Computed values

Crystal  System  Theory  Remark  Stable charge state at the VBM of amorphous InGa3Zn2O8 [e]  Stable charge state at the CBM of amorphous InGa3Zn2O8 [e]
O interstitial near the amorphous Al2O3/amorphous InGa3Zn2O8 interface  site 0.2 Å deep on the a-Al2O3 side of interface 1, coordination 1 Ga + 1 O for q = +1, 2 Ga + 1 Zn for q = -2  HSE  one site in one model; shallow levels aren't counted; its depth differs with its charge  1  -2